Calculated properties

* hexagonal Pt₃Ru₅ [P-6m2, #187], +1% biaxial strain in the (0001) plane: PBEsol average DOS within approximately ±0.2 eV of the Fermi level 1.129 states/eV per atom, E_strain 5.047 meV atom⁻¹, half-trace of the in-plane stress tensor (compression negative) 5.553 GPa
* tetragonal PdPtNb₆ [P4/mmm, #123], -0.5% biaxial strain in the (110) plane: PBE a-axis lattice constant 4.494 angstrom, lattice constant c 6.818 angstrom, ρ_calc 10.36 g/cm³, mean distance to the closest neighbouring atom 2.821 angstrom, shortest center-to-vertex distance in the Nb coordination polyhedron 2.820 angstrom, first-shell Nb bond distance (max.) 3.409 angstrom
* trigonal TaTiHfN₃ [P-3m1, #164], P-3m1 order with 33% unlike pairs: optB88-vdW (remark: doubtful: it includes the strain energy of another functional's geometry) ΔE relative to the P3m1 configuration 0.559 meV atom⁻¹
* monoclinic AlZnEuP₂ [P2₁/m, #11], +1.5% uniaxial strain along [010]: PBE maximum site-projected spin moment 6.545 Bohr magnetons, uniaxial stress (tension positive) 1.142 GPa
* trigonal TeSe [P3₂21, #154], -0.8% biaxial strain in the (0001) plane: PBE+D3(BJ) E_strain 0.518 meV atom⁻¹, half-trace of the in-plane stress tensor (compression negative) -0.342 GPa
* trigonal WTaS₃Se [P3m1, #156]: PBE+D3(BJ) E_form -1.0 eV/atom
* triclinic HfSi₂GeO₈ [P-1, #2]: PBE0 theoretical direct band gap 5.454 eV
* trigonal TaSi₂C₂Sn [P3m1, #156]: PBE average DOS within approximately ±0.2 eV of the Fermi level 0.531 states/eV per atom